When B5Y2 (C2/c) is calculated with r2SCAN, the spectral reflectance R(λ) at 450 nm is 41 %, the spectral reflectance R(λ) at 550 nm is 43 %, the spectral reflectance R(λ) at 633 nm is 42 % and the spectral reflectance R(λ) at 650 nm is 42 %.